First-principles data

## Ca10V6O25 in P-6, #174
r2SCAN results
formation energy per atom: -3.09 eV per atom

## C21H21OP in R3
r2SCAN+rVV10 results
hole effective mass mh* in the (001) plane: 5.3 m0
c-axis hole mass mh,c: 16 m0